Calculated properties

## alpha-quartz silicon(IV) oxide, V_O-C_Si associate, charge state -2
r²SCAN results
net atomic charge from Bader analysis for one O atom 3.0 Å from the center of the defect: -1.63 e
net atomic charge from Bader analysis for one O atom 3.1 Å from the center of the defect: -1.62 e
net atomic charge from Bader analysis for one Si atom 3.1 Å from the center of the defect: 3.23 e
net atomic charge from Bader analysis for one O atom 3.4 Å from the center of the defect: -1.62 e
net atomic charge from Bader analysis for one O atom 3.7 Å from the center of the defect: -1.61 e
net atomic charge from Bader analysis for one Si atom 3.8 Å from the center of the defect: 3.17 e

## HfO2(-111) (monoclinic, hydroxylated, 2.3 terminal OH nm⁻² + 2.3 bridging OH nm⁻²), O atom (bonded to C and Si) of intact adsorbed SiPh(OMe)3, surface concentration Γ = 0.76 nm⁻²
r²SCAN on r²SCAN+rVV10 geometries results
initial-state Bader charge of O (no core hole): -1.38 e
Q_Bader of O (final state, incl. core-hole charge): -0.78 e
Bader electron gain ΔN of the adsorbate in response to core ionization (overestimates the transferred charge): 0.13

## amorphous Al2O3 with 7.2 OH per nm², surface O atom (bonded to H and 2 Al; donating an H bond to O; 2.5 Å below the adsorbate-free surface's top heavy atom) beside intact adsorbed SiH2Cl2, coverage 0.90 per nm²
r²SCAN on r²SCAN+rVV10 geometries results
remark: one small patch, and a learned potential made the glass; the surface is metastable, as it has a lower form; a bond of the surface opens
initial-state Bader charge of O (no core hole): -1.56 e
Q_Bader of O (final state, incl. core-hole charge): -0.92 e